Simulation summary

MoP (molybdenum phosphide) [P-6m2, #187], Na impurity, chemical-potential range limited by precipitation of the pure elements or by vacancies forming spontaneously, without other compounds as competing phases; PBEsol on r2SCAN geometries (remark: not checked against measurements); Q_int (equilibrium, Mo-rich, from the most stable site): 5.63 eV; Q_int (equilibrium, P-rich, from the most stable site): 7.15 eV
ZnO(0001) (wurtzite, hydroxylated, 5.6 bridging OH/nm²), B atom (bonded to 3 F, and to O of the surface) of intact adsorbed BF3, adsorbed at a surface density of 0.92 × 10¹⁴ per cm²; r2SCAN ΔSCF on r2SCAN+rVV10 geometries (remark: not checked against measurements; the slab has an unscreened polarization field; a bond of the surface opens); B 1s core-level shift with respect to B bound to 3 F atoms in gaseous BF3: -5.68 eV; B 1s XPS shift due to initial-state effects, relative to B with 3 bonded F neighbors in BF3 vapor: -3.19 eV; final-state contribution to the B 1s core-level shift relative to B bonded to 3 F in gas-phase BF3: -2.49 eV
Si(100)-(2×1) with a monolayer of hydrogen (one H on every dimerized Si), reaction Si-H* + Al(OMe)3 → Si-Al(OMe)2* + MeOH (ligand exchange on a hydrogen-ended surface), 1.18 nm² surface cell; HSE06-D3(BJ)//r2SCAN+rVV10 (remark: its k-points omit Γ, so the gap may be too wide); slab LUMO energy relative to vacuum after the reaction step (any gaseous product removed): -3.25 eV
α-quartz SiO2(10-10) carrying 7.6 nm⁻² of vicinal silanols, C atom (bonded to 3 H and In; one of 3 alike) of intact adsorbed InMe3, adsorbed at a surface density of 0.76 × 10¹⁴ per cm²; PBEsol ΔSCF on r2SCAN+rVV10 geometries (remark: not checked against measurements); C 1s binding energy shift with respect to C bound to 3 H and one In in gaseous trimethylindium: -0.45 eV